Simulation summary

Task: estimate the PBEsol result for Ga₅As₂Sb₃ (No. 8).
Answer: computed energy gap between occupied and unoccupied states 0.000 eV

Q: What does HSE06 give for the point defect I_Cl in Ba₃In₂O₅Cl₂ (No. 139) (1 in every 4 substituted)?
A: The computed max. energy gap near E_F is 2.821 eV and the computed energy gap between occupied and unoccupied states is 2.821 eV.

Task: estimate the HISS result for the La₂Mn₂CGe₂ (010) surface (No. 12) (4.1 Å thick film) (remark: doubtful: it includes the strain energy of another functional's geometry).
Answer: surface energy per unit area 0.36 J/m2

Q: What does PBEsol give for platinum palladium silicide (PtPdSi₂) (No. 26) (remark: without LO-TO splitting)?
A: The maximum zone-center phonon frequency (no LO-TO splitting) is 393 cm^-1.

Task: estimate the r²SCAN result for Br substituting for O (3-fold site) in GdNbO4 (C2/c) (1 in 16) (remark: doubtful: it includes the strain energy of another functional's geometry).
Answer: substitution energy 5.43 eV

Task: estimate the HSE06 result for Y7FeI12 (R-3).
Answer: computed max. energy gap near E_F 0.380 eV, computed energy gap between occupied and unoccupied states 0.380 eV and maximum site-projected spin moment 1.759 μB

Q: What does optB86b-vdW give for the point defect Mo_Au in beta-Ti₃Au (No. 223) (25% Mo-doped)?
A: The electronic density of states near the Fermi level (within about 0.4 eV) is 1.318 states/eV per atom.

Task: estimate the r²SCAN result for the (100) surface of PdAuSn6Sb2 (C2) (5.8 Å film).
Answer: electronic density of states near the Fermi level (within about 0.2 eV) 0.438 states/eV per atom

Q: What does LDA give for strontium magnesium hydride (Sr₂MgH₆) (No. 164)?
A: The median optical transition energy E_med is 5.468 eV.

Q: What does PBEsol+DMFT give for TiCl2 (Fmm2)?
A: The computed E_gap is 0.58 eV.

Task: estimate the PBEsol result for the point defect Ti_Y in Y-Ni-Zn compound YNi₃Zn₂ (No. 65) (1 in every 6 substituted).
Answer: electronic density of states near the Fermi level (within about 0.4 eV) 0.675 states/eV per atom

Task: estimate the HSE06 result for the point defect V_Mn× in rubidium manganese selenide (RbMnSe₂) (No. 119) (36-atom supercell).
Answer: M_tot per cell 29 μB and maximum site-projected spin moment 4.297 μB

Task: estimate the PBEsol result for the (010) surface of Ag2Cu3In (Cm) (4.6 Å film).
Answer: E_vac − E_F 4.34 eV

Q: What does PBEsol give for InGa₂Al₃Sb₄P₂ (No. 1)?
A: The computed E_gap is 0.55 eV.

Task: estimate the SOGGA11-X result for the point defect Bi_Si in barium silicide (No. 212) (1 in every 32 substituted).
Answer: M_tot per cell 1 μB and maximum site-projected spin moment 0.062 μB

Task: estimate the HSE06 result for beryllium mercury zinc telluride (BeHgZnTe₃) (No. 44).
Answer: computed E_gap 1.64 eV